Calculated properties

amorphous SiO2 with a surface OH density of 4.1 nm⁻², band of the rock of CH3 bonded to N (one mode per cell) at the reacting site after the step O-H* + (O)2Hf(NEtMe)2* → (O)3Hf(NEtMe)* + HNEtMe (earlier: Hf(NEtMe)4 binds at O-H and loses NEtMe as HNEtMe, then the grafted group loses NEtMe as HNEtMe to another O-H), simulation cell of 1.5 nm² by rev-vdW-DF2 (remark: such values missed their lab check in r2SCAN+rVV10; one small patch, and a learned potential made the glass; the product may have lower forms) -> wave number (harmonic) 1094 cm-1